Simulation summary

- La-Pt-Ga-Al compound LaPtGa2Al in Imm2, (011) slab, top layer a half layer of La, then Ga: r²SCAN work function φ 2.84 eV
- (110)-oriented Cu3Au-type MnNi3 surface, top layer a half layer of Ni, then MnNi: r²SCAN work function φ 4.26 eV
- Sc-Ni-Zn compound Sc3Ni2Zn3 in P-62m, (11-20) slab, top layer 2 Zn, then 2 Ni: r²SCAN work function φ 4.07 eV
- barium scandium oxide (Ba4Sc3O10) in I4/mmm, (001) slab, top layer O, then Ba: r²SCAN work function φ 4.19 eV
- Y5PtBi2 in Pnma, (010) surface, ending in Bi over Y: r2SCAN+rVV10 work function φ 3.66 eV
- neodymium nickel silicide (NdNi2Si2) in I4/mmm, (103) slab, top layer Ni, then Si: r²SCAN work function φ 3.90 eV
- LaNi2AsN in Cmcm, (010) surface, ending in La over 2 N: r²SCAN work function φ 1.92 eV
- barium magnesium germanide (BaMg4Ge3) in P4/mmm, (100) slab, top layer Mg2Ge2, then BaMg2Ge: r²SCAN work function φ 4.13 eV
- Dy-Fe-Al compound DyFe4Al8 in I4/mmm, (100) slab, top layer Al, then Al and 4 Fe: r²SCAN work function φ 4.36 eV
- ScMgPd2Ga2 in P-3m1, (0001) surface, ending in Mg over PdGa: r²SCAN work function φ 2.93 eV
- NbRhPt4 in Cmmm, (010) surface, ending in 2 Pt over NbRh: r²SCAN work function φ 4.90 eV
- Sc-Pt-Ga-Al compound Sc2Pt4GaAl in P-3m1, (0001) slab, top layer a half layer of Pt, then Sc, Pt and Al: r²SCAN work function φ 3.76 eV
- ZrWMo in Imma, (110) surface, ending in half a plane of WMo over Zr: r²SCAN work function φ 3.83 eV
- Th-In compound Th3In5 in Cmcm, (001) slab, top layer In, then 2 Th: r²SCAN work function φ 3.75 eV
- Pd2Te3 in P-3m1, (10-10) surface, ending in 3 Te over 4 Pd: r2SCAN+rVV10 work function φ 4.91 eV
- Ru-Al compound Ru4Al13 in C2/m, (010) slab, top layer 2 Ru, then a half layer of Al, 2 Al, 8 Al and Ru8Al17: r²SCAN work function φ 4.41 eV
- Y-Au-Al compound Y4AuAl12 in Im-3m, (100) slab, top layer a half layer of Al, then Y4Al2: r²SCAN work function φ 3.29 eV
- Pr-Sn compound PrSn2 in Cmmm, (001) slab, top layer Pr2Sn, then 3 Sn: r²SCAN work function φ 3.13 eV
- Cu2NiMn3O8 in R-3m, (01-12) surface, ending in 2 O over NiMn: r²SCAN work function φ 5.26 eV
- (10-1)-oriented Ti3C2O surface in C2/m, top layer Ti3C2O, then Ti3C2O: r²SCAN work function φ 3.22 eV
- Sc-Pd-Cu compound Sc4Pd3Cu in P4/mmm, (001) slab, top layer Sc, then Pd, Sc, Pd, Sc and Cu: r²SCAN work function φ 3.63 eV
- Y-Zn-Al compound Y3Zn3Al2 in Cmcm, (001) slab, top layer Y, then Al: r²SCAN work function φ 3.13 eV
- barium indium nitride (Ba6In5N) in R-3c, (10-11) slab, top layer In, then Ba: r²SCAN work function φ 2.56 eV
- Mn3As in Cmcm, (010) surface, ending in Mn over As: r²SCAN work function φ 3.57 eV
- (110)-oriented Zr4C3N surface in Pm-3m, top layer a half layer of Zr2C2, then Zr2CN: r²SCAN work function φ 3.20 eV
- Zr-Ta-Nb compound ZrTa4Nb5 in P4/mmm, (101) slab, top layer TaNb, then TaNb and ZrNb: r²SCAN work function φ 3.74 eV
- Mn-Ir-Al compound MnIr6Al5 in Cmmm, (001) slab, top layer a half layer of Al, then 3 Ir: r²SCAN work function φ 4.22 eV
- PrAlGe in I41md, (001) surface, ending in Ge over Pr: r²SCAN work function φ 4.78 eV
- Ba-Bi compound Ba2Bi3 in Immm, (011) slab, top layer Bi, then Ba: r2SCAN+rVV10 work function φ 3.29 eV
- Er-Ir-Ga compound ErIrGa in Pnma, (001) slab, top layer Er, then Ir: r²SCAN work function φ 3.09 eV
- barium indium oxide (Ba6In2O) in Fm-3m, (210) slab, top layer a half layer of Ba2In2, then Ba: r²SCAN work function φ 2.22 eV
- Mn2CoGe in Imm2, (010) surface, ending in Mn2CoGe over Mn2CoGe: r²SCAN work function φ 4.49 eV